Calculated properties

1. Dy3Si2O6Cl5 in C2/m: HSE06 high-frequency dielectric constant ε∞ 2.94, refractive index (RI) 1.71, birefringence 0.046, below-bandgap Fresnel reflectance 0.069, electronic part of the polarisability (αel) 29.0 Å³ per formula unit
2. KNdW2O8 in C2/m: r2SCAN high-frequency dielectric constant ε∞ 3.85, vibrational part of the static dielectric constant 8.31, refractive index (RI) 1.96, birefringence 0.071, below-bandgap Fresnel reflectance 0.106, electronic part of the polarisability (αel) 19.5 Å³ per formula unit; vs expt.: KNdW2O8 (C2/c): refractive index = 1.857 (at 589 nm)